{"compound": "gaseous RuF2(NH2)⁻", "system": "triplet, anion of: amidodifluororuthenium", "method": "ωB97X-D3(BJ)", "centre-to-ligand Ru–F distance [Å]": 1.933, "Ru–N separation [Å]": 1.937, "θ(F–Ru–F) [°]": 160, "smallest ∠(F–Ru–N) [°]": 96, "largest fluorine–ruthenium–nitrogen bond angle [°]": 104}